DFT results

Task: estimate the PBEsol on HSE06 geometries result for the complex formed by a C-site vacancy and O incorporated on the C sublattice (V$_{C}$–O$_{C}$) in 4H-SiC (4H polytype, charge +1, spin 1/2, on the hexagonal site of C and the quasi-cubic site of C, about Cs symmetry, nucleus: Si with 4 C at 1.88 to 1.93 Å, 3.12 Å from the atom with the most spin, mean of 2 alike).
Answer: site spin magnetisation (Voronoi-cell integration) 0.006 electrons

Task: estimate the PBEsol on HSE06 geometries result for a Hf-site vacancy (V$_{Hf}$) in ferroelectric orthorhombic HfO$_2$ (charge -1, spin 1/2, about C1 symmetry, nucleus: Hf with 7 O at 2.05 to 2.31 Å, 4.16 Å from the atom with the most spin) (remark: the state is in doubt; the electron may be partly the host's own).
Answer: site spin magnetisation (Voronoi-cell integration) 0.000 electrons

Task: estimate the r2SCAN on HSE06 geometries result for Cu on a lattice site (Cu$_{Si}$) in diamond cubic Si (charge 0, spin 1/2, about Cs symmetry, nucleus: Si with 4 Si at 2.35 to 2.36 Å, 3.86 Å from the atom with the most spin, mean of 2 alike) (remark: not the lowest state that a search found; not HSE06's ground state; may be spin-contaminated; sensitive to the k-mesh).
Answer: site spin magnetisation (Voronoi-cell integration) 0.029 electrons

Task: estimate the r2SCAN on HSE06 geometries result for vanadium (V, which isn't a vacancy) on Si's site in α-quartz SiO2 (space group P3221) (charge -1, spin 1, about C2 symmetry, nucleus: V with 4 O at 1.86 Å, part of the defect and with the most spin).
Answer: site spin magnetisation (Voronoi-cell integration) 1.802 electrons